At the r²SCAN+rVV10 level, a surface N atom (bonded to 3 Al, and to Zr of the adsorbate; 0.1 Å above the adsorbate-free surface's top heavy atom) beside reacted ZrCp(NMe2)3 (split into C9H17N2Zr (on Al and N) and C2H6N (on Al)) on clean AlN(10-10) slab (at a coverage of 0.59/nm²) (remark: other products may be lower) shows a smallest bonded N–Al distance of 1.83 angstrom, a d_max(N–Al) of 1.95 angstrom and a nitrogen–zirconium bond distance to the adsorbate of 2.28 angstrom.